Ba2Rh3Ir2B4 (Fmmm) by r²SCAN -> formation enthalpy -0.6 eV/atom
PTe2O7 (Pca21) by r²SCAN -> formation enthalpy -1.4 eV/atom
Li12Na2KRbSi4O16 (I4/m, No. 87) by r²SCAN -> formation enthalpy -2.5 eV/atom
GaNi2P (P2_1/c, No. 14) by r²SCAN -> formation enthalpy -0.5 eV/atom
LiRh2Zn3 (Cmmm) by r²SCAN -> formation enthalpy -0.5 eV/atom
Hf4CS5 (C2/m, No. 12) by r²SCAN -> formation enthalpy -1.6 eV/atom
C10H13IO5S (P-1, No. 2) by r2SCAN+rVV10 -> formation enthalpy -0.2 eV/atom
V7Ti6 (R-3m, No. 166) by r²SCAN -> formation enthalpy 0.1 eV/atom
Al5ZnFe10 (I422, No. 97) by r²SCAN -> formation enthalpy -0.1 eV/atom
PdGeIrO6 (P-31c, No. 163) by r²SCAN -> formation enthalpy -1.0 eV/atom
AlZnSc (Immm, No. 71) by r²SCAN -> formation enthalpy -0.5 eV/atom
MgNi2Ir (Cmmm) by r²SCAN -> formation enthalpy -0.1 eV/atom
C13H12N2O2 (P-1) by r2SCAN+rVV10 -> formation enthalpy -0.1 eV/atom
lead manganite (PbMnO3) (C2/c, No. 15) by r2SCAN+U -> formation enthalpy -1.6 eV/atom
AuPd6Ba2Si (C2/m, No. 12) by r²SCAN -> formation enthalpy -0.6 eV/atom
MgFePd4Ga2 (P4/mmm) by r²SCAN -> formation enthalpy -0.5 eV/atom